When As on Zn's site in ZnTe in F-43m (charge +1, no free-carrier scattering, 1e20 defects/cm³) is calculated with HSE06 (partly with r2SCAN force constants) + T-matrix and Boltzmann transport (remark: the same calculation in r2SCAN missed its lab check on dopants that give free carriers; the defect's scattering is probably a little low; from a small supercell, whose images affect the defect strongly), the κ_lat at room temperature with the defect modeled as a pure force-constant perturbation is 8.19 W m⁻¹ K⁻¹.
We ran HSE06 (partly with r2SCAN force constants) + T-matrix and Boltzmann transport on a Mn-on-Ga substitution in indium gallium zinc oxide (ZnInGaO₄) in R3m (ordered structure, neutral defect, 4 unpaired electrons, defect concentration 1 × 10²⁰ cm⁻³, directionally averaged) (remark: the same calculation in r2SCAN missed its lab check; leaves out scattering by the defect's spin or reorientation; the real, disordered material conducts heat much less well) and found that its lattice thermal conductivity at room temperature with a boundary scattering length of 20 nm is 5.74 W m⁻¹ K⁻¹, its lattice thermal conductivity at room temperature with a boundary scattering length of 100 nm is 10.4 W m⁻¹ K⁻¹ and its lattice thermal conductivity at room temperature with a boundary scattering length of 1000 nm is 17.3 W m⁻¹ K⁻¹.
When Pt on Al's site in wurtzite AlN in P63mc (charge +1, 2 unpaired electrons, no free-carrier scattering, averaged over directions) is calculated with PBEsol (partly with r2SCAN force constants) + T-matrix and Boltzmann transport (remark: the same calculation in r2SCAN missed its lab check on dopants that give free carriers; the defect's scattering is probably a little low; leaves out scattering by the defect's spin or reorientation), the lattice contribution to the thermal conductivity at room temperature with 1 × 10¹⁷ defects per cm³ is 309 W m⁻¹ K⁻¹, the lattice thermal conductivity at room temperature for a defect concentration of 1 × 10¹⁸ cm⁻³ is 291 W m⁻¹ K⁻¹, the lattice thermal conductivity κl (300 K, 1e19 defects/cm³) is 225 W m⁻¹ K⁻¹, the phonon thermal conductivity at room temperature and a defect density of 1 × 10²⁰ cm⁻³ is 96.3 W m⁻¹ K⁻¹ and the phonon heat conductivity for 1 × 10²¹ defects per cubic centimeter at room temperature is 21.8 W m⁻¹ K⁻¹.
We ran HSE06 (partly with r2SCAN force constants) + T-matrix and Boltzmann transport on an Y-on-Si substitution in 4H-silicon carbide (4H structure, k site of the Si sublattice, charge-neutral, 1 unpaired spin, 1E20 defects/cm3) (remark: the same calculation in r2SCAN missed its lab check; leaves out scattering by the defect's spin or reorientation; rough, as its electronic state depends on the k-points) and found that its lattice thermal conductivity perpendicular to the c axis at room temperature is 149 W m⁻¹ K⁻¹ and its lattice contribution to the thermal conductivity in the c direction at room temperature is 134 W m⁻¹ K⁻¹.
We ran r2SCAN + T-matrix and Boltzmann transport on Ti on C's site in C in Fd-3m (charge -1, 1 unpaired electron, no free-carrier scattering, 1e20 defects/cm³) (remark: this method missed its lab check on dopants that give free carriers; leaves out scattering by the defect's spin or reorientation; rough, as its electronic state depends on the k-points) and found that its lattice thermal conductivity at room temperature with defect scattering from the mass difference only is 729 W m⁻¹ K⁻¹ and its κ_lat at room temperature with the defect modeled as a pure force-constant perturbation is 526 W m⁻¹ K⁻¹.
We ran r2SCAN + T-matrix and Boltzmann transport on interstitial As in zinc-blende boron phosphide in F-43m (defect charge +1, concentration 1e20 cm⁻³, carrier-phonon scattering not included) (remark: this method missed its lab check on dopants that give free carriers) and found that its lattice thermal conductivity κL at room temperature with the defect modeled as a massless force-constant perturbation is 136 W m⁻¹ K⁻¹.
When a Bi-on-Si substitution in beta-silicon nitride (1E20 defects/cm3 of charge -1, Bi shifted off its lattice site (interstitial-like, adjacent vacancy), no phonon scattering by carriers, direction-averaged) is calculated with r2SCAN + T-matrix and Boltzmann transport (remark: this method missed its lab check on dopants that give free carriers; the defect's scattering is probably a little low; this method makes the pure crystal's conductivity far too high), the lattice thermal conductivity at room temperature with a boundary scattering length of 20 nm is 15.6 W m⁻¹ K⁻¹, the lattice thermal conductivity at room temperature with a boundary scattering length of 100 nm is 26.2 W m⁻¹ K⁻¹ and the lattice thermal conductivity at room temperature with a boundary scattering length of 1000 nm is 35.7 W m⁻¹ K⁻¹.
When interstitial B in diamond cubic silicon in Fd-3m (defects of charge -1, ignoring scattering from mobile carriers) is calculated with HSE06 (partly with r2SCAN force constants) + T-matrix and Boltzmann transport (remark: the same calculation in r2SCAN missed its lab check on dopants that give free carriers; rough, as its electronic state depends on the k-points), the lattice contribution to the thermal conductivity at room temperature with 1 × 10¹⁷ defects per cm³ is 173 W m⁻¹ K⁻¹, the lattice thermal conductivity at room temperature for a defect concentration of 1 × 10¹⁸ cm⁻³ is 170 W m⁻¹ K⁻¹, the lattice thermal conductivity κl (300 K, 1e19 defects/cm³) is 144 W m⁻¹ K⁻¹ and the phonon thermal conductivity at room temperature and a defect density of 1 × 10²⁰ cm⁻³ is 79.6 W m⁻¹ K⁻¹.